First-principles data

calcium disilicide (R-3m, no. 166), Ca vacancy; PBEsol + transition-state theory with r²SCAN vibrations (remark: the same calculation in r2SCAN missed its lab check on diffusion in compounds; a lower path may exist); lg D of the migrating defect in the [001] direction (c axis), D in cm² s⁻¹, 300 °C -44.0